[PBEsol ΔSCF on r2SCAN+rVV10 geometries] surface of dried amorphous SiO2, with exposed Si atoms under strain and 1.4 free OH per square nanometre, O atom (bonded to C and Si, and to Si of the surface) of intact adsorbed Si(OEt)4, coverage 0.69 per nm² (remark: its lab check passed, but had no case like this; one small patch, and a learned potential made the glass; the surface is metastable, as it has a lower form; at best metastable, as a reacted form is lower): core-level O 1s binding energy (from the vacuum level of the adsorbate-free surface, calibrated to one measured line) = 539.87 eV, core-level O 1s binding-energy shift (relative to the substrate's own line) = 1.69 eV